r²SCAN predicts that N_O in a-InGaZnO₄ (site: O, original bonds: O–Ga 1.85 Å, O–Ga 1.86 Å, O–Zn 2.11 Å) (remark: a learned potential made the glass; not checked against measurements, and a related check on crystals missed; a single hole may be bound too weakly; one site in one model; includes a lasting rearrangement of the glass) has a (0/+1) level's depth below the conduction band minimum of 0.69 eV and a (0/+1) level relative to the valence band maximum of 0.57 eV.